- Aurivillius-phase SrBi2Ta2O9 (space group Cmc2_1), Cr at an interstitial site (Cr_i): DFT-r2SCAN net atomic charge of Cr from Bader analysis, defect charge state +6 2.20 e, net atomic charge of Cr from Bader analysis, defect charge state +5 2.09 e, net atomic charge of Cr from Bader analysis, defect charge state +4 1.96 e, net atomic charge of Cr from Bader analysis, defect charge state +3 1.76 e, net atomic charge of Cr from Bader analysis, defect charge state +2 1.61 e, net atomic charge of Cr from Bader analysis, defect charge state +1 1.52 e
- the reaction Pt(CH3)3(Cp)* + H* → Pt(CH3)3* + CpH* on Si-terminated PtSi(011) (axes b < a < c) precovered with 2.5 H per nm², 1.58 nm² cell: harmonic transition-state theory on optB88-vdW//rev-vdW-DF2 (remark: the same calculation in rev-vdW-DF2 missed its lab check on clean surfaces' barriers; the path may rise further; only an estimate, as no saddle converged; may be too fast, as any rise to the separated fragments isn't counted) log10 of the forward reaction rate per site in s⁻¹ at unit coverages and 200 °C -0.7, log10 of the forward reaction rate per site in s⁻¹ at unit coverages and 300 °C 1.5, log10 of the forward reaction rate per site in s⁻¹ at unit coverages and 400 °C 3.1
- AlSb (space group F-43m), knocked-on aluminum atom, primary knock-on atom with 4 bonds to Sb, directed along [-1 0.15 0.55], 46° from head-on with a bonded neighbor, aimed 1.2 Å wide of the Sb atom 5.0 Å ahead, 144-atom system at 0 K: r²SCAN molecular dynamics (remark: not checked against measurements; from the kinematics of one head-on collision with a free atom) kinematic threshold energy E_th of incident Xe ions for any lasting lattice damage 34.8 eV, threshold electron energy for any lasting knock-on damage 202 keV
- hydroxylated α-Al2O3(0001), with 15.3 bridging OH per nm², gain peak (mostly the O-H stretch of hydrogen-bonded OH bonded to two Al; the lower in wavenumber of 2 such) in the infrared difference spectrum (after less before, reacting groups only, field normal to the surface, 20 cm-1 line width) of the step O-H* + MoOCl4 → O-MoOCl3* + HCl, 1.4 nm² cell: r²SCAN+rVV10 (remark: such values missed their lab check in r2SCAN+rVV10; the product may have lower forms) ω_harm 3588 cm⁻¹
- B on the Zn site at the 180° domain boundary on the (21-30) plane in wurtzite ZnO, IDB*, kink density 1 per 2.5 cells, wall displacement via kink migration, charge +1, wall coverage one defect per 89 Å²: r²SCAN on r²SCAN+rVV10 geometries (remark: not checked against measurements) activation energy for motion of an equal area of pristine domain wall 0.486 eV
- amorphous In-Ga-Zn-O (In:Ga:Zn = 3:2:1), O atom (bonded to 3 In and 1 Ga; 3.66 Å from the defect) at an O vacancy (charge +2; the missing O was bonded to 2 In, 1 Ga and 1 Zn; nearest metals In at 2.5 Å, Zn at 2.5 Å, In at 2.6 Å, Ga at 3.1 Å and Ga at 3.1 Å): DFT-r2SCAN (remark: not checked against measurements; a learned potential made the glass; without the cell's charged background, about 0.2 eV higher per unit of positive charge; with the core hole its sign may differ) initial-state contribution to the O 1s binding energy shift from the average over O atoms in the defect-free film -0.05 eV, ΔE_B(O 1s, initial state) with respect to the same site in the defect-free cell 0.03 eV
- reaction TaH3Cp2(g) + Si2H6(g) → TaSi2(s) + 2 CpH(g) + 7/2 H2(g): ωB97M(2) with measured sublimation enthalpies and rev-vdW-DF2's formation energy of the solid (remark: the same calculation in ωB97M-V missed its lab check) reaction enthalpy ΔH at T = 298 K -0.24 eV
- a-Al2O3/bixbyite In2O3(001), O atom (bonded to 1 W at 1.76 Å and 1 In at 2.25 Å with an angle of 146°; bonded to the added W; 0.6 Å into the bixbyite In2O3 from the interface) at W on In's site with added H (charge +4; at the interface) in a stack: HSE06 ΔSCF (remark: atoms' shifts narrowly missed their lab check; one small model of the interface; includes a wider rearrangement of the stack) O 1s binding energy shift with respect to the same atom without the defect 2.59 eV